Computed values

defect complex V_O + 2 H near the heterointerface of a monoclinic HfO2(001) film on amorphous SiO2, 0.5 Å from interface 2 in m-HfO2 / r²SCAN (remark: one site in one model; a nearby site is lower; a lower state of another sort isn't counted; includes a wider rearrangement of the stack; the same calculation in HSE06 missed its lab check) / (+2/0) charge transition level above the VBM of monoclinic HfO2 2.17 eV